compound & symmetry & case & method & tensile surface stress averaged over directions [N/m] \\
\hline
Y5Sb3(0001) surface & P63/mcm & half a plane of Y termination above Y3Sb3 & r2SCAN+rVV10 & 1.1 \\
Co4Ni3(001) surface & Immm & half a plane of Ni termination above Co, Ni, Co and Co & r2SCAN & 1.5 \\
InBi & P4/nmm & (100) surface, ending in InBi over InBi & r2SCAN+rVV10 & 0.2 \\
BaY2S3(10-10) surface & P-3m1 & half a plane of BaS termination above YS & r2SCAN & 0.8 \\
Nb9MoO25(100) surface & C2 & half a plane of O termination above NbO & r2SCAN+U & 1.7 \\
Cu2HgSiSe4 & I-42m & (001) surface, ending in half a plane of Cu over 2 Se & r2SCAN & 0.2 \\
Gd2CCl(01-12) surface & R-3m & Gd termination above CCl & r2SCAN & 1.3 \\
TlMo6S8(10-11) surface & R-3 & half a plane of Tl termination above S & r2SCAN & 0.3 \\